Calculated properties

PET-OMat-S (machine-learned potential) gives cubic Pt4Mg3In5 (P-43m) a heat of formation of -0.6 eV atom⁻¹.
SCAN gives monoclinic Lu2C3N6 (C2/m) (remark: doubtful: it includes the strain energy of another functional's geometry) a heat of formation of -1.0 eV atom⁻¹.
DFT-r2SCAN predicts that Ti6MoAlC4 (P-6m2) has a heat of formation of -0.8 eV atom⁻¹.
PBEsol+D3(BJ) gives orthorhombic Rb2Li2MgZnSe4 (C222) a heat of formation of -1.3 eV atom⁻¹.
r2SCAN-L gives LiSrRhF6 (P312) a heat of formation of -2.8 eV atom⁻¹.
r2SCAN+SOC predicts that monoclinic ZrNbSi2 (P21/m) has a heat of formation of -0.8 eV atom⁻¹.
PBEsol+D3(BJ) predicts that tetragonal Zn8SeTe7 (P-42m) (remark: doubtful: it includes the strain energy of another functional's geometry) has a heat of formation of -0.3 eV atom⁻¹.
DFT-r2SCAN predicts that tetragonal Ti6Ru2Zn3Cd (I4mm) has a heat of formation of -0.4 eV atom⁻¹.
MS0 predicts that 2-MnP4 has a heat of formation of -0.4 eV atom⁻¹.
DFT-r2SCAN predicts that tetragonal Rb2PtH4 (I4/mmm) has a heat of formation of -0.5 eV atom⁻¹.
optPBE-vdW predicts that tetragonal MgHgSi2As4 (I-4) has a heat of formation of -0.1 eV atom⁻¹.
PET-OMAD-S (machine-learned potential) gives orthorhombic Y2PdSi (Amm2) a heat of formation of -0.9 eV atom⁻¹.
DFT-r2SCAN gives hexagonal NbNiAs (P-62m) a heat of formation of -0.5 eV atom⁻¹.
DFT (LDA) predicts that Ba2CuAgC (P4/mmm) has a heat of formation of 0.1 eV atom⁻¹.
optPBE-vdW predicts that Ag2ZnGeS4 (I-42m) has a heat of formation of -0.5 eV atom⁻¹. Experiment gives Ag2ZnGeS4 (phase not stated) a formation enthalpy of -449.2 kJ/mol (298 K).
DFT-HSE06 gives orthorhombic CaNiS2 (Cmcm) a heat of formation of -1.3 eV atom⁻¹.
RPA@r2SCAN gives tetragonal WPdNi2 (I-4m2) a heat of formation of 0.0 eV atom⁻¹.
MACE-MPA-0 (machine-learned potential) gives orthorhombic Na2TlCl3 (Immm) a heat of formation of -1.6 eV atom⁻¹.
DFT (LDA) predicts that orthorhombic Ru2Ir2Co (Immm) (remark: doubtful: it includes the strain energy of another functional's geometry) has a heat of formation of 0.1 eV atom⁻¹.
HSE06+D3(BJ) predicts that As2OS2 (Cmc21) has a heat of formation of -0.4 eV atom⁻¹.
r2SCAN+D3(BJ) predicts that monoclinic SiGe3N4 (Pm) has a heat of formation of -0.3 eV atom⁻¹.
PET-MAD-S 1.6 (machine-learned potential) predicts that Fr2ZnF5 (P4/mmm) has a heat of formation of -2.6 eV atom⁻¹.
rMS-RPBEl predicts that orthorhombic ZrTiVO (Immm) has a heat of formation of -1.2 eV atom⁻¹.
SCAN predicts that monoclinic AlInSi2O7 (C2) (remark: doubtful: it includes the strain energy of another functional's geometry) has a heat of formation of -2.9 eV atom⁻¹.
DFT-PBEsol predicts that orthorhombic In3AlAs4 (Pmm2) has a heat of formation of -0.2 eV atom⁻¹.
DFT-PBEsol predicts that La2Sc2Si2N (I4/mmm) has a heat of formation of -1.1 eV atom⁻¹.
DFT-r2SCAN gives CsCuCdTe2 (Cmme) a heat of formation of -0.7 eV atom⁻¹.
DFT-PBEsol gives monoclinic PbHgSn2Se4 (C2/m) a heat of formation of -0.4 eV atom⁻¹.
AM05 gives monoclinic BaSiTe3 (C2/m) (remark: doubtful: it includes the strain energy of another functional's geometry) a heat of formation of -0.7 eV atom⁻¹.
PBEsol+D3 predicts that tetragonal In2AlPSb2 (I-4m2) has a heat of formation of -0.1 eV atom⁻¹.
MS1 predicts that In2SnSi3O11 (P1) (remark: doubtful: it includes the strain energy of another functional's geometry) has a heat of formation of -2.1 eV atom⁻¹.
PET-MAD-S 1.6 (machine-learned potential) gives orthorhombic Nb2Al (Fmmm) a heat of formation of -0.2 eV atom⁻¹.